* Co [Fm-3m], (110) surface, 3.7 Å film: DFT-PBEsol DOS near E<sub>F</sub> (about ±0.2 eV) 1.516 states/eV per atom, electron spin polarization in an energy window around E<sub>F</sub> -80.49 %, highest spin moment of any atom 1.876 Bohr magnetons
* Li-Sc-Ag compound Li<sub>2</sub>ScAg<sub>2</sub> [C2/m], (110) slab, 6.9 Å thick: DFT-PBEsol DOS near E<sub>F</sub> (about ±0.2 eV) 0.708 states/eV per atom
* Ru-Co-Pt-Al compound Ru<sub>2</sub>CoPtAl<sub>4</sub> [P4/mmm], (110) slab, 10.5 Å thick: DFT-PBEsol DOS near E<sub>F</sub> (about ±0.2 eV) 0.621 states/eV per atom
* FeCoNi [I4mm], (100) surface, 4.9 Å film: DFT-PBEsol DOS near E<sub>F</sub> (about ±0.2 eV) 1.209 states/eV per atom, electron spin polarization in an energy window around E<sub>F</sub> -69.38 %, highest spin moment of any atom 2.789 Bohr magnetons
* Pt-Ni-Zn compound PtNiZn<sub>2</sub> [Pmmm], (110) slab, 4.3 Å thick: DFT-PBEsol (remark: doubtful) DOS near E<sub>F</sub> (about ±0.2 eV) 0.443 states/eV per atom
* AgSe (silver selenide), (110)-oriented film, thickness: approx. 10 Å: optB88-vdW DOS near E<sub>F</sub> (about ±0.2 eV) 0.942 states/eV per atom
* PtNiAl2 [Pmn21]: LDA (VWN) DOS near E<sub>F</sub> (about ±0.2 eV) 0.355 states/eV per atom
* YTe3 [Cmcm]: rev-vdW-DF2 DOS near E<sub>F</sub> (about ±0.2 eV) 0.236 states/eV per atom
* WGeSn [C2/m], (100) slab, 8.6 Å thick: DFT-PBEsol DOS near E<sub>F</sub> (about ±0.2 eV) 0.619 states/eV per atom
* CuBiOTe [P4/nmm], (100) slab, 6.0 Å thick: DFT-PBE (remark: doubtful) DOS near E<sub>F</sub> (about ±0.2 eV) 0.153 states/eV per atom
* CoPtGeSi [Pmc2<sub>1</sub>], (010) slab, 12.1 Å thick: DFT (r2SCAN) DOS near E<sub>F</sub> (about ±0.2 eV) 0.321 states/eV per atom
* SnMoS<sub>4</sub> (tin molybdenum sulfide) [Pmmn], free-standing 2D crystal, layer count 1: PBE+D3(BJ) DOS near E<sub>F</sub> (about ±0.2 eV) 0.355 states/eV per atom
* SnMoS<sub>2</sub>Se<sub>2</sub> [Pm]: DFT-PBEsol DOS near E<sub>F</sub> (about ±0.2 eV) 0.371 states/eV per atom
* TiRuO4 [P-421m], (100) surface, 9.3 Å film: DFT-PBE DOS near E<sub>F</sub> (about ±0.2 eV) 0.696 states/eV per atom
* Ge<sub>3</sub>C [P-6m2]: DFT (LDA) DOS near E<sub>F</sub> (about ±0.2 eV) 0.244 states/eV per atom
* LuAuSn [F-43m], (110) surface, 7.0 Å film: DFT-PBEsol DOS near E<sub>F</sub> (about ±0.2 eV) 0.944 states/eV per atom